## Co [#194], freestanding 0.93-nm-diameter nanowire oriented along the [10-10] direction, temperature 300 K, axial current flow, 28 atoms in the 1D unit cell
PBEsol results
remark: not checked against measurements
ballistic conductance: 7.89 G₀
Sharvin conductance per unit cross section G_Sh/A: 0.898 ×10¹⁵ S/m²
(G_bal/A)/(G_bal/A)_bulk: 0.826
ratio of electrical conductivity to that of the bulk for a common constant relaxation time: 0.792
percentage of ballistic conductance carried by majority-spin electrons: 51 %

## Nb1 P1 [#109], freestanding 0.99-nm-diameter nanowire oriented along the [100] direction, 16 atoms/cell, cell formula Nb₈P₈, 300 K, I ∥ wire axis
RPBE on rescaled r²SCAN geometries results
remark: not checked against measurements; another spin state competes
ballistic conductance for a Fermi level shift of -0.2 eV: 3.18 G₀
ballistic conductance for a Fermi level shift of -0.1 eV: 3.37 G₀
ballistic conductance for a Fermi level shift of +0.1 eV: 3.76 G₀
ballistic conductance for a Fermi level shift of +0.2 eV: 5.25 G₀

## NbAs [I41md], free-standing 1.29 nm diameter [110] nanowire, 36 atoms per repeat, as Nb18As18, 300 K, current along the wire
PBEsol on rescaled r²SCAN geometries results
remark: not checked against measurements; partly reconstructed from the ideal cut; the k-mesh may miscount a channel
ballistic conductance for a Fermi level shift of -0.2 eV: 5.54 G₀
ballistic conductance for a Fermi level shift of -0.1 eV: 5.44 G₀
ballistic conductance for a Fermi level shift of +0.1 eV: 4.03 G₀
ballistic conductance for a Fermi level shift of +0.2 eV: 4.29 G₀

## Ta [#229], freestanding 1.06-nm-diameter nanowire oriented along the [100] direction, temperature 300 K, axial current flow, 16 atoms in the 1D unit cell
PBEsol on rescaled r²SCAN geometries results
remark: not checked against measurements; run without spin, though it may be magnetic
ballistic conductance for a Fermi level shift of -0.2 eV: 9.19 G₀
ballistic conductance for a Fermi level shift of -0.1 eV: 8.84 G₀
ballistic conductance for a Fermi level shift of +0.1 eV: 15.1 G₀
ballistic conductance for a Fermi level shift of +0.2 eV: 16.3 G₀

## Al [#225], freestanding 0.87-nm-diameter nanowire oriented along the [100] direction, temperature 300 K, axial current flow, 15 atoms in the 1D unit cell
PBEsol on rescaled r²SCAN geometries results
remark: not checked against measurements
ballistic conductance for a Fermi level shift of -0.2 eV: 8.64 G₀
ballistic conductance for a Fermi level shift of -0.1 eV: 8.55 G₀
ballistic conductance for a Fermi level shift of +0.1 eV: 7.59 G₀
ballistic conductance for a Fermi level shift of +0.2 eV: 7.99 G₀

## Nb [Im-3m], free-standing 1.34 nm diameter [110] nanowire, 36 atoms per repeat, 300 K, current along the wire
PBEsol on rescaled r²SCAN geometries results
remark: not checked against measurements; functionals differ widely on its moments; the k-mesh may miscount a channel
ballistic conductance for a Fermi level shift of -0.2 eV: 10.6 G₀
ballistic conductance for a Fermi level shift of -0.1 eV: 11.4 G₀
ballistic conductance for a Fermi level shift of +0.1 eV: 10.5 G₀
ballistic conductance for a Fermi level shift of +0.2 eV: 10.5 G₀

## NiAl [Pm-3m], free-standing 0.56 nm diameter [100] nanowire, 6 atoms per repeat, as Al3Ni3, 300 K, current along the wire
r2SCAN results
remark: not checked against measurements; magnetic here, unlike the bulk, perhaps spuriously; functionals differ widely on its moments; its moments gain little, and may vanish with more k-points
ballistic conductance: 3.51 G₀
Sharvin conductance per unit cross section G_Sh/A: 1.11 ×10¹⁵ S/m²
(G_bal/A)/(G_bal/A)_bulk: 1.12
ratio of electrical conductivity to that of the bulk for a common constant relaxation time: 0.703
percentage of ballistic conductance carried by majority-spin electrons: 71 %

## Pt [#225], freestanding 0.86-nm-diameter nanowire oriented along the [100] direction, temperature 300 K, axial current flow, 15 atoms in the 1D unit cell
r²SCAN on rescaled PBEsol geometries results
remark: not checked against measurements
ballistic conductance for a Fermi level shift of -0.2 eV: 6.17 G₀
ballistic conductance for a Fermi level shift of -0.1 eV: 5.38 G₀
ballistic conductance for a Fermi level shift of +0.1 eV: 4.04 G₀
ballistic conductance for a Fermi level shift of +0.2 eV: 5.29 G₀

## RuSi [Pm-3m], free-standing 0.48 nm diameter [110] nanowire, 6 atoms per repeat, as Ru3Si3, 300 K, current along the wire
r2SCAN results
remark: not checked against measurements
ballistic conductance for a Fermi level shift of -0.2 eV: 2.55 G₀
ballistic conductance for a Fermi level shift of -0.1 eV: 1.06 G₀
ballistic conductance for a Fermi level shift of +0.1 eV: 1.35 G₀
ballistic conductance for a Fermi level shift of +0.2 eV: 1.01 G₀

## Al1 Ir1 [#221], freestanding 0.57-nm-diameter nanowire oriented along the [111] direction, 10 atoms/cell, cell formula Al₅Ir₅, 300 K, I ∥ wire axis
PBEsol + non-self-consistent spin-orbit coupling on rescaled r²SCAN geometries results
remark: not checked against measurements; very sensitive to the Fermi level
ballistic conductance for a Fermi level shift of -0.2 eV: 1.84 G₀
ballistic conductance for a Fermi level shift of -0.1 eV: 1.74 G₀
ballistic conductance for a Fermi level shift of +0.1 eV: 2.58 G₀
ballistic conductance for a Fermi level shift of +0.2 eV: 2.75 G₀

## Rh1 Si1 [#198], freestanding 0.84-nm-diameter nanowire oriented along the [100] direction, 20 atoms/cell, cell formula Rh₁₀Si₁₀, 300 K, I ∥ wire axis
PBEsol + non-self-consistent spin-orbit coupling on rescaled r²SCAN geometries results
remark: not checked against measurements
ballistic conductance: 2.46 G₀
Sharvin conductance per unit cross section G_Sh/A: 0.349 ×10¹⁵ S/m²
(G_bal/A)/(G_bal/A)_bulk: 3.66
ratio of electrical conductivity to that of the bulk for a common constant relaxation time: 2.62

## Al2 Cu1 [#140], freestanding 0.8-nm-diameter nanowire oriented along the [100] direction, 21 atoms/cell, cell formula Al₁₄Cu₇, 300 K, I ∥ wire axis
r2SCAN results
remark: not checked against measurements
ballistic conductance for a Fermi level shift of -0.2 eV: 4.01 G₀
ballistic conductance for a Fermi level shift of -0.1 eV: 4.06 G₀
ballistic conductance for a Fermi level shift of +0.1 eV: 5.55 G₀
ballistic conductance for a Fermi level shift of +0.2 eV: 4.96 G₀

## Al1 Pt1 [#198], freestanding 0.59-nm-diameter nanowire oriented along the [111] direction, 16 atoms/cell, cell formula Al₈Pt₈, 300 K, I ∥ wire axis
RPBE on rescaled r²SCAN geometries results
remark: not checked against measurements; partly reconstructed from the ideal cut
ballistic conductance for a Fermi level shift of -0.2 eV: 1.05 G₀
ballistic conductance for a Fermi level shift of -0.1 eV: 1.00 G₀
ballistic conductance for a Fermi level shift of +0.1 eV: 1.05 G₀
ballistic conductance for a Fermi level shift of +0.2 eV: 1.74 G₀

## Si2 W1 [#139], freestanding 1.03-nm-diameter nanowire oriented along the [001] direction, 48 atoms/cell, cell formula W₁₆Si₃₂, 300 K, I ∥ wire axis
PBEsol + non-self-consistent spin-orbit coupling on rescaled r²SCAN geometries results
remark: not checked against measurements
ballistic conductance for a Fermi level shift of -0.2 eV: 8.93 G₀
ballistic conductance for a Fermi level shift of -0.1 eV: 7.00 G₀
ballistic conductance for a Fermi level shift of +0.1 eV: 5.56 G₀
ballistic conductance for a Fermi level shift of +0.2 eV: 5.39 G₀

## Al1 Rh1 [#221], freestanding 1.16-nm-diameter nanowire oriented along the [100] direction, 24 atoms/cell, cell formula Al₁₂Rh₁₂, 300 K, I ∥ wire axis
r2SCAN results
remark: not checked against measurements
ballistic conductance for a Fermi level shift of -0.2 eV: 10.5 G₀
ballistic conductance for a Fermi level shift of -0.1 eV: 11.6 G₀
ballistic conductance for a Fermi level shift of +0.1 eV: 8.91 G₀
ballistic conductance for a Fermi level shift of +0.2 eV: 8.48 G₀

## Os [#194], freestanding 0.64-nm-diameter nanowire oriented along the [0001] direction, temperature 300 K, axial current flow, 10 atoms in the 1D unit cell
PBEsol on rescaled r²SCAN geometries results
remark: not checked against measurements; functionals differ widely on its moments
ballistic conductance: 5.81 G₀
Sharvin conductance per unit cross section G_Sh/A: 1.39 ×10¹⁵ S/m²
(G_bal/A)/(G_bal/A)_bulk: 0.965
ratio of electrical conductivity to that of the bulk for a common constant relaxation time: 0.522
ballistic conductance fraction max(G↑, G↓)/(G↑ + G↓): 50 %